Computed values

Within LAK on r2SCAN geometries, an H atom (neighbours Ga at 1.51 Å (which has 3 O); nearest O at 2.24 and 2.64 Å) at an O vacancy holding one H (charge -1; as H on metal; the missing O was bonded to 2 In and 1 Ga; nearest metals Zn at 1.7 Å, In at 2.0 Å, In at 2.5 Å, Zn at 3.0 Å and Ga at 3.5 Å) in amorphous InGaZnO4 cooled from the melt at 270 K/ps (remark: such values missed their lab check, which had only other elements; a learned potential made the glass; it may ionize in a larger cell; metals trap two of the electrons, and in HSE06 such forms are almost never as stable as charge +1) is found to have a NQCC C_Q for ²H of 0.101 MHz and an asymmetry parameter of the nuclear quadrupole interaction of 0.05.